DFT results

When IrBeSi (space group Pnma) is calculated with time-dependent r2SCAN, the main peak of electron energy loss by TDDFT is 23.0 eV.
We ran time-dependent LDA on rock-salt ZrS (space group Fm3̄m) and found that its main peak of electron energy loss by TDDFT is 21.3 eV.